Simulation summary

Task: estimate the BEEF-vdW result for a sheet of Hf2ZrSnS8 in C2/m (1 layer).
Answer: conduction band minimum below the vacuum level 5.8 eV

Task: estimate the rev-vdW-DF2 result for B1 silver monofluoride(001) surface (4.9 Å slab).
Answer: conduction band minimum below the vacuum level 5.8 eV

Task: estimate the LDA result for SrLi<sub>2</sub>AsH(100) surface in Cmcm (4.2 Å slab).
Answer: conduction band minimum below the vacuum level 2.3 eV

Q: What does HSE06 give for Rb<sub>5</sub>Cl<sub>4</sub>I(100) surface in C2/m (6.8 Å slab)?
A: The conduction band minimum below the vacuum level is 1.6 eV.

Task: estimate the WC result for the (110) surface of La-Ag-In-Ga compound LaAgInGa in F-43m (5.0 Å slab).
Answer: conduction band minimum below the vacuum level 3.1 eV

Q: What does PBEsol give for Sn<sub>5</sub>SSe<sub>4</sub>(100) surface in C2/m (6.0 Å slab)?
A: The conduction band minimum below the vacuum level is 4.3 eV.

Task: estimate the r2SCAN+rVV10 result for the (010) surface of alpha-PbO2 in Pbcn (14.8 Å film).
Answer: conduction band minimum below the vacuum level 7.2 eV

Task: estimate the vdW-DF-C09 result for the (110) surface of cesium rubidium bromide CsRb<sub>4</sub>Br<sub>5</sub> in I4/mmm (6.9 Å slab).
Answer: conduction band minimum below the vacuum level 0.9 eV

Q: What does r2SCAN give for the (010) surface of potassium tin hydride KSnH in P2<sub>1</sub>/m (9.2 Å slab)?
A: The conduction band minimum below the vacuum level is 2.7 eV.

Q: What does HSE06 give for strontium zinc oxide(10-10) surface in P3<sub>1</sub>21 (16.3 Å slab)?
A: The conduction band minimum below the vacuum level is 1.7 eV.

Q: What does HSEsol give for BiF<sub>2</sub>Cl(001) surface in Cmcm (3.6 Å slab)?
A: The conduction band minimum below the vacuum level is 4.6 eV.

Q: What does r2SCAN give for the (010) surface of Pb4SnSe4Te in Cm (8.7 Å film)?
A: The conduction band minimum below the vacuum level is 3.5 eV.

Task: estimate the r2SCAN result for the (010) surface of calcium lanthanum copper telluride CaLaCuTe<sub>3</sub> in P2<sub>1</sub>/m (4.3 Å slab).
Answer: conduction band minimum below the vacuum level 3.3 eV

Task: estimate the HSE06 result for the (110) surface of Ca2Ti3O8 in C2/m (15.7 Å film).
Answer: conduction band minimum below the vacuum level 2.6 eV

Task: estimate the HSE06 result for LiSeAsS(010) surface in Cm (10.6 Å slab).
Answer: conduction band minimum below the vacuum level 4.1 eV

Q: What does LDA give for RhSbS(001) surface in P2<sub>1</sub>3 (12.0 Å slab)?
A: The conduction band minimum below the vacuum level is 4.9 eV.

Q: What does HSE06 give for TiW<sub>2</sub>SiC<sub>4</sub>(11-20) surface in P3m1 (8.0 Å slab)?
A: The conduction band minimum below the vacuum level is 4.2 eV.

Task: estimate the r2SCAN result for the (11-20) surface of indium nickel oxide InNiO<sub>3</sub> in R3c (7.8 Å slab).
Answer: conduction band minimum below the vacuum level 6.2 eV

Q: What does r2SCAN give for the (110) surface of CaSnO3 in Cmcm (9.0 Å film)?
A: The conduction band minimum below the vacuum level is 3.8 eV.

Q: What does HISS+SOC give for KGeNO(100) surface in Pca2<sub>1</sub> (8.6 Å slab)?
A: The conduction band minimum below the vacuum level is 1.6 eV.

Task: estimate the r2SCAN result for the (010) surface of magnesium cadmium telluride MgCdTe<sub>2</sub> in Cm (4.6 Å slab).
Answer: conduction band minimum below the vacuum level 3.1 eV

Task: estimate the HSE06 result for the (010) surface of copper tin telluride Cu<sub>2</sub>SnTe<sub>3</sub> in Imm2 (6.4 Å slab).
Answer: conduction band minimum below the vacuum level 4.6 eV

Task: estimate the r2SCAN result for the (10-10) surface of barium vanadium cobalt oxide BaV<sub>2</sub>CoO<sub>8</sub> in P-3 (13.4 Å slab).
Answer: conduction band minimum below the vacuum level 6.7 eV

Task: estimate the r2SCAN result for lithium cyanide(110) surface in Pnma (10.1 Å slab).
Answer: conduction band minimum below the vacuum level 1.8 eV